Computed values

Mo1 Nb1 S3 Se1 (space group P3m1) (at 1.5 GPa) was studied in DFT-LDA, where its density of states N(E) averaged over approximately EF ± 0.2 eV equals 0.443 states/eV per atom.

L10 PdPt (space group P4/mmm) was studied in r2SCAN meta-GGA, where its density of states N(E) averaged over approximately EF ± 0.2 eV equals 1.750 states/eV per atom, its Fermi-surface average of vF equals 3.458 10⁵ m/s, its arithmetic mean of the Voigt and Reuss shear moduli equals 58.56 GPa, its E_Hill equals 162.0 GPa, its single-crystal elastic constant C11 equals 337.5 GPa and its single-crystal elastic constant C12 equals 159.6 GPa.

Within DFT (PBE), Br3 N3 Ni2 Sc2 (space group P-6m2) is found to have a density of states N(E) averaged over approximately EF ± 0.2 eV of 0.346 states/eV per atom, a degree of spin polarisation around EF of 14.28 % and a largest atomic spin magnetic moment of 1.003 μB.

Within AM05, Au2 Mn1 (space group I4/mmm) (+3% biaxial strain in the (001) plane) is found to have a density of states N(E) averaged over approximately EF ± 0.2 eV of 0.351 states/eV per atom, a Fermi-surface average of vF of 7.395 10⁵ m/s, a degree of spin polarisation around EF of -10.05 %, a largest atomic spin magnetic moment of 3.781 μB, an E_strain of 13.15 meV atom⁻¹ and a half-trace of the in-plane stress tensor (compression negative) of 4.726 GPa. Experimentally, unstrained Au2 Mn1 (tetragonal, I4/mmm) has an ordered moment of 3.04 μB (for Mn, 290 K).

Within DFT (PBE), Ti2TaVSi4 (space group Pmmm) (+2.4% uniaxial strain along [100]) is found to have a density of states N(E) averaged over approximately EF ± 0.2 eV of 0.601 states/eV per atom.

Cd1 P4 S1 Ti4 (space group I4/mmm) was studied in PW91, where its density of states N(E) averaged over approximately EF ± 0.2 eV equals 0.765 states/eV per atom.

Within LAK, Ti2AlN3 (space group P-3m1) is found to have a density of states N(E) averaged over approximately EF ± 0.2 eV of 0.265 states/eV per atom.

Co1 Cu1 (space group P3m1) (+0.75% biaxial strain in the (0001) plane) was studied in optB88-vdW, where its density of states N(E) averaged over approximately EF ± 0.2 eV equals 0.744 states/eV per atom, its degree of spin polarisation around EF equals -54.43 %, its largest atomic spin magnetic moment equals 1.571 μB, its E_strain equals 0.923 meV atom⁻¹ and its half-trace of the in-plane stress tensor (compression negative) equals 2.516 GPa.

Ni5 Pt1 (space group Cmmm) (+1% uniaxial strain along [001]) was studied in DFT (PBE), where its density of states N(E) averaged over approximately EF ± 0.2 eV equals 1.646 states/eV per atom, its degree of spin polarisation around EF equals -75.46 %, its largest atomic spin magnetic moment equals 0.686 μB, its E_strain equals 0.526 meV atom⁻¹ and its uniaxial stress (tension positive) equals 1.627 GPa.

Within r2SCAN meta-GGA, AuCdSb3 (space group I4mm) (remark: doubtful) is found to have a density of states N(E) averaged over approximately EF ± 0.2 eV of 0.433 states/eV per atom.

Within optB88-vdW, Au1 Ga2 (space group Fm-3m) is found to have a density of states N(E) averaged over approximately EF ± 0.2 eV of 0.334 states/eV per atom, a Fermi-surface average of vF of 11.08 10⁵ m/s, an arithmetic mean of the Voigt and Reuss shear moduli of 14.46 GPa, an E_Hill of 40.46 GPa, a single-crystal elastic constant C11 of 79.76 GPa and a single-crystal elastic constant C12 of 60.04 GPa.

Within DFT-LDA, Ge3 Ir4 Ni2 (space group Amm2) is found to have a density of states N(E) averaged over approximately EF ± 0.2 eV of 0.725 states/eV per atom.